Crystal	Space group	Case	Theory	Remark	Result
C<sub>4</sub>Hf<sub>3</sub>Nb(11-20)	R-3m	4.9 Å thin film	r2SCAN	-	density of states within about 0.2 eV of the Fermi energy 0.395 states/eV per atom
P<sub>2</sub>Ru<sub>2</sub>Y(100)	I4/mmm	8.0 Å thin film	r2SCAN+SOC	doubtful: it includes the strain energy of another functional's geometry	surface formation energy 2.01 J m⁻²